Formula; Theory; Highest long-lived on-site d-electron moment in the paramagnetic (PM) phase [μ_B]; Highest instantaneous on-site magnetic moment of the d electrons [μ_B]
ilmenite-type zinc metatitanate; PBEsol+DMFT; 0.000; 1.171